Simulation summary

| formula | space group | case | functional | total spin population on the Be atoms [electrons] | total spin population on the Cl atoms [electrons] | total spin population on the Ga atoms [electrons] | total spin population on the O atoms [electrons] |
|---|---|---|---|---|---|---|---|
| beta-Ga2O3 | C2/m | substitutional Be impurity at the Ga site complexed with a substitutional Cl impurity at the O site, charge: +1 e, spin: 1/2, sites: Ga (CN = 4, mean d(Ga–O) = 1.84 Å) and O (CN = 3, mean d(O–Ga) = 1.91 Å), approx. symmetry: C1 | r²SCAN on HSE06 geometries | -0.01 | 0.03 | -0.02 | 1.00 |